First-principles data

LiLa(CO$_3$)$_2$ [C2/c, No. 15] by r2SCAN meta-GGA → shear modulus 36.7 GPa, Young's modulus 97.8 GPa, Poisson ratio 0.33, density 3.90 g/cm³, hydrostatic bulk modulus 93.5 GPa, universal anisotropy index 0.93
ScTiNi$_2$Sn$_2$ [R3m, No. 160] by r2SCAN meta-GGA → elastic constant (C11) 192 GPa, elastic constant (C12) 78.6 GPa, elastic constant (C13) 84.4 GPa, elastic constant (C33) 183 GPa, elastic constant (C44) 63.3 GPa, elastic constant (C14) 8.7 GPa
LaYRu$_2$Zn [Imm2, No. 44] by r2SCAN meta-GGA → colour CIELAB (L*) 77, colour CIELAB (a*) 2, colour CIELAB (b*) -2, colour CIELAB (C*) 3
K$_2$NaLaBr$_6$ [P2$_1$/c, No. 14] by r2SCAN+rVV10 → mean Bader basin volume (K) 22.2 Å³, mean Bader basin volume (Na) 9.5 Å³, mean Bader basin volume (La) 21.5 Å³, mean Bader basin volume (Br) 43.4 Å³
BaBeNpN$_3$ [P$\bar{1}$, No. 2] by r2SCAN shifted to the HSE06 gap → refractive index at 589 nm (at 32° from c) 2.38, refractive index at 589 nm (at 39° from a) 2.81, refractive index at 589 nm (at 51° from a) 2.91
CaIrAsO$_6$ [P$\bar{3}$1c, No. 163] by r2SCAN meta-GGA → electron mass (in the ab plane) 6.2 m_e
Mg3Pt4Al7 [C2/m] by r2SCAN meta-GGA → reflectance (450 nm) 65 %, reflectance (550 nm) 68 %, reflectance (633 nm) 70 %, reflectance (650 nm) 70 %
CaSc3Se4 [P4/mmm] by r2SCAN meta-GGA → resistivity times mean free path along worst axis 35.1 ×10⁻¹⁶ Ω m²
VCo$_4$Al$_5$ [P4/mmm, No. 123] by r2SCAN meta-GGA → nearest neighbours (Co–Al) 2.44 Å, nearest neighbours (V–Al) 2.77 Å
Ba$_4$AlSi$_3$ [Pmm2, No. 25] by r2SCAN meta-GGA → shear modulus 19.8 GPa, Young's modulus 49.1 GPa, Poisson ratio 0.24, density 4.13 g/cm³, hydrostatic bulk modulus 30.8 GPa, universal anisotropy index 1.1
Y$_2$Cu$_4$ZnGe$_3$ [P$\bar{4}$m2, No. 115] by r2SCAN meta-GGA → bulk modulus 111 GPa
Sc$_4$MgCo$_3$ [P4/mmm, No. 123] by r2SCAN meta-GGA → resistivity times mean free path along worst axis 30.3 ×10⁻¹⁶ Ω m², spin polarisation of current 83 %
AgZn$_2$Al$_6$ [C2/c, No. 15] by r2SCAN meta-GGA → states at the Fermi level per eV per atom of its element (Ag 4d) 0.078, states at the Fermi level per eV per atom of its element (Zn 3d) 0.013, states at the Fermi level per eV per atom of its element (Al 3p) 0.28
alpha-cadmium sulfate by r2SCAN meta-GGA → mean Bader basin volume (Cd) 14.4 Å³, mean Bader basin volume (S) 3.4 Å³, mean Bader basin volume (O) 13.9 Å³
Ti$_6$NiGe$_2$ [P$\bar{6}$2m, No. 189] by r2SCAN meta-GGA → formation energy -0.54 eV/atom
CsAgTc$_2$O$_8$ [C2/m, No. 12] by r2SCAN meta-GGA → energy above hull 23 meV/atom, cohesive energy 4.75 eV/atom, density 4.41 g/cm³
Ac$_3$Ga$_5$SnO$_{14}$ [P321, No. 150] by HSE06 hybrid DFT → calculated band gap 4.85 eV
NaScPuBr6 [P-31c] by r2SCAN+U → quadrupole coupling size (Sc) 8.14 MHz, highest NQR line (Sc) 1.70 MHz, field gradient Vzz (Br) -12.8 ×10²¹ V/m², field gradient's asymmetry (Br) 0.58, quadrupole coupling size (Br) 95.6 MHz, highest NQR line (Br) 50.4 MHz
CaMg2MoN4 [Pmn21] by r2SCAN shifted to the HSE06 gap → refractive index at 589 nm (along a) 2.39, refractive index at 589 nm (along b) 2.37, refractive index at 589 nm (along c) 2.38
rock-salt cerium monoxide by r2SCAN+U → interband ε2 (0.5 eV) 44, interband ε2 (0.75 eV) 21, interband ε2 (1 eV) 9.2, interband ε2 (1.25 eV) 14, interband ε2 (1.5 eV) 11, interband ε2 (2 eV) 5.7
YFe$_3$Si$_2$ [P6/mmm, No. 191] by r2SCAN meta-GGA → unscreened plasma energy of free electrons 1.69 eV, least unscreened plasma energy over polarisations 1.62 eV, lowest plasmon 17.88 eV, plasmonic quality −ε1/ε2 at 633 nm 0.07, sunlight absorbed by an opaque piece 44 %, daylight through a 10 nm film 26 %
Cs$_2$Mn$_3$CrF$_{12}$ [R$\bar{3}$m, No. 166] by r2SCAN+U → nearest neighbours (Cr–F) 1.91 Å, nearest neighbours (Mn–F) 2.00 Å, nearest neighbours (Cs–F) 3.24 Å
germanium ditelluride [C2/c, No. 15] by r2SCAN+rVV10 → colour CIELAB (L*) 64, colour CIELAB (a*) -2, colour CIELAB (b*) -1, colour CIELAB (C*) 2
Sr$_2$RhIrO$_6$ [C2/m, No. 12] by HSE06 hybrid DFT → calculated band gap 0.00 eV